Simulation summary

With PBEsol, we obtain for a (010)-oriented Ga4 Pd1 Pt1 Sc2 surface [Amm2] (6.3 Å film) an average DOS within approximately ±0.2 eV of the Fermi level of 0.754 states/eV per atom.
Calculations on PtAg3Zn4 [P4/mmm] with PET-OMat-S (machine-learned potential) (remark: doubtful: it relaxed to a cell whose proportions differ from the given one's by over 8%) yield a Hill-averaged shear modulus GH of 28.79 GPa, a modulus of elasticity (Hill average) of 78.74 GPa, a C11 of 160.7 GPa, a C12 of 60.36 GPa, a C13 of 89.39 GPa and a C33 of 102.9 GPa.
With r2SCAN, we obtain for a neutral Br-on-S antisite in Cs2NbSBr5 [I4mm] (36-atom cell, from the pure elements) an energy of formation of -0.51 eV.
With HSE06, we obtain for a neutral N vacancy (next to 2 Al and 2 Ga) in Al5 Ga3 N4 P4 [Pm] (32-atom cell, from the pure elements) (remark: doubtful: it includes the strain energy of another functional's geometry) an energy of formation of 3.03 eV.
With rVV10, we obtain for a neutral S vacancy (next to 1 Hf and 2 V) in Hf2 S8 Sn1 V1 [P2/m] (36-atom cell) (remark: doubtful: the moment doesn't fit the electron count, so bands are partly filled on this k-mesh) an average DOS within approximately ±0.4 eV of the Fermi level of 0.268 states/eV per atom, a spin polarization near the Fermi level of 53.74 %, a total magnetic moment per cell of 4.717 μ_B and a largest atomic spin magnetic moment of 1.639 μ_B.
With HSE06, we obtain for ordered Ba0.2Ca0.8Te [C2/m] a calculated band-gap energy of 2.27 eV.
With LDA, we obtain for Ta4WMo [P4/mmm] an average DOS within approximately ±0.2 eV of the Fermi level of 0.961 states/eV per atom.
With PET-OMat-S (machine-learned potential), we obtain for a neutral Al vacancy in MnIrCoAl [F-43m] (32-atom cell, from the pure elements) an energy of formation of 3.81 eV.
Calculations on a neutral Au-on-Ag antisite in Au4AgCu2 [Pbam] (28-atom cell, from the pure elements) with r2SCAN yield an energy of formation of -0.01 eV.
With LDA, we obtain for Co1 Mg1 N1 Ni2 [P4/mmm] a calculated band-gap energy of 0.00 eV.
With PBEsol+DMFT, we obtain for HfCo4Zn8 [C2/m] a largest paramagnetic-state d-shell local moment at long times of 0.511 μ_B and a largest unscreened (instantaneous) d-shell local moment of 1.429 μ_B.
Calculations on a two-dimensional crystal of Br1 O2 U1 [Cmcm] (2 layers) with r²SCAN+D3(BJ) yield a VBM depth below vacuum of 6.08 eV.
With PBEsol, we obtain for a neutral Ti vacancy in Co9 Ti1 V2 [P4/mmm] (48-atom cell) an average DOS within approximately ±0.4 eV of the Fermi level of 1.226 states/eV per atom, a spin polarization near the Fermi level of -13.17 %, a total magnetic moment per cell of 7.887 μ_B and a largest atomic spin magnetic moment of 0.795 μ_B.
With vdW-DF-C09, we obtain for Ga8 S4 Se3 Te1 [Cm] (remark: doubtful: it includes the strain energy of another functional's geometry) a heat of formation of -0.62 eV/atom.
Calculations on the (100) surface of BaRhPtIn2 [P4/nmm] (7.0 Å film) with r2SCAN yield an average DOS within approximately ±0.2 eV of the Fermi level of 0.478 states/eV per atom.
With HISS, we obtain for a (11-20)-oriented Ga1 H1 Rb1 Sb1 surface [P3m1] (6.5 Å film) a calculated Eg^dir of 1.776 eV.
With r2SCAN, we obtain for a neutral Sr-on-Sb antisite (3-fold site) in Pd4 Sb4 Sr3 [Pmmm] (33-atom cell, from the pure elements) an energy of formation of 1.75 eV.
Calculations on a (100)-oriented Au2 Ca1 Si2 surface [I4/mmm] (6.5 Å film) with PBEsol (remark: doubtful) yield an average DOS within approximately ±0.2 eV of the Fermi level of 0.380 states/eV per atom.
With r2SCAN, we obtain for Mn substituting for V in ZnV2O4 [I41/amd] (1 in 8) (remark: doubtful: the run may have ended in a false, metastable or unconverged electronic or spin state) a substitutional energy of 1.20 eV.
Calculations on Sn4 Sr3 Zn2 [C2/m] with LDA yield an average DOS within approximately ±0.2 eV of the Fermi level of 0.252 states/eV per atom.
With r2SCAN, we obtain for a (110)-oriented Al2 Co2 Cu1 surface [I4/mmm] (8.0 Å film) an average DOS within approximately ±0.2 eV of the Fermi level of 0.565 states/eV per atom, a spin polarization near the Fermi level of -36.70 % and a largest atomic spin magnetic moment of 1.603 μ_B.
With HSE06, we obtain for a slab cut parallel to the (11-20) plane of Cl6 Cs1 Re1 (about 14 Å thick (on the ordered crystal's own axes)) a VBM depth below vacuum of 7.20 eV.
With r2SCAN, we obtain for the (001) surface of MgZr2N3 [Pnma] (14.3 Å film) an average nearest-neighbor distance ⟨dNN⟩ of 2.165 Å, a film thickness measured between the outermost atomic centers of 12.67 Å and a shortest interatomic distance d_min of 2.079 Å.
With PBEsol, we obtain for the (110) surface of HfCoNiGa [F-43m] (8.5 Å film) a work function Φ of 4.22 eV.